At the PET-OMAD-S (machine-learned potential) level, intermetallic Pt₄Ag₃ (space group R3) shows a shear modulus (VRH average) of 50.96 GPa, a VRH Young's modulus of 140.4 GPa, an elastic stiffness c11 of 272.2 GPa, an elastic stiffness c12 of 163.8 GPa, an elastic stiffness c13 of 144.7 GPa and an elastic stiffness c33 of 275.6 GPa.
According to PBEsol, hafnium zirconium titanium oxide (Hf₂ZrTiO₈) (space group C2/m) (remark: doubtful) has a me* of 1.05 m0.